First-principles data

Mg2CdZn2S5 (R3m) was studied in MS0, where its average volume per atom equals 22.0 Å³ per atom.
Ir₄Ga₃Ge (P4/mmm, tetragonal) was studied in PBEsol, where its formation energy equals -0.29 eV per atom.
Within PBEsol, La₂Ir₂Ni (Immm, orthorhombic) (+3% equibiaxial strain in (001)) (remark: without LO-TO splitting) is found to have a highest-frequency Γ mode without LO–TO splitting of 196 cm^-1.
chalcopyrite AgAlTe₂ (+1.6% equibiaxial strain in (110)) was studied in PBEsol (remark: without LO-TO splitting), where its highest-frequency Γ mode without LO–TO splitting equals 306 cm^-1.
rhombohedral ZnIn₂S₄ (R3m, rhombohedral) (+1.5% equibiaxial strain in (0001)) was studied in PET-OMAD-S+D3(BJ) (machine-learned potential), where its lowest optical phonon frequency at Γ (imaginary shown as negative) equals 32.93 cm^-1.
MgZnHg₄Se₄Te₂ (Cm, monoclinic) (at 4 GPa) was studied in TASK, where its computed min. direct gap equals 0.967 eV.
Within PBEsol on HSE06 bands + spin-orbit coupling, 3R-MoSSe (R3m) (-1.5% biaxial strain in the (0001) plane) (remark: doubtful) is found to have an electron mobility (directional average, 300 K) of 199.0 cm²/Vs and a mean μ_e in the strained plane at room temperature of 195.2 cm²/Vs.
K4TeSe (P4/mmm) was studied in PBEsol, where its B_0 equals 16 GPa.
La₂AgF₈ (C2/m, monoclinic) was studied in PBEsol, where its lowest optical phonon frequency at Γ (imaginary shown as negative) equals 47.13 cm^-1.
MgLiN (P4₂/mmc, tetragonal) was studied in vdW-DF3-opt1, where its formation energy equals -0.67 eV per atom.
GeS₂ (I4̄2d, tetragonal) (-1.2% equibiaxial strain in (110)) was studied in MACE-MPA-0 (machine-learned potential), where its E_strain equals 0.898 meV atom⁻¹ and its average of the two in-plane principal stresses (tension taken as positive) equals -0.471 GPa.
Within r2SCAN, BeCd₄S₅ (I4̄, tetragonal) (at 2 GPa) is found to have a volumetric strain of -2.785 %.